Simulation summary

Ga₃AlSb₄ (P-43m, #215); HSE06; net magnetic moment μ 0.00 μB per atom
Zr₂FeGe₂ (C2/m, #12); r2SCAN; net magnetic moment μ 0.00 μB per atom